First-principles data

Q: What does r2SCAN give for Y substituting for Lu in LuCo3B2 (P6/mmm) (1 in 6)?
A: The a-axis length is 4.945 Å, the unit-cell parameter c is 2.956 Å, the avg. dopant–NN distance (20 neighbors) is 2.891 Å and the relative change in volume per atom is 0.452 %.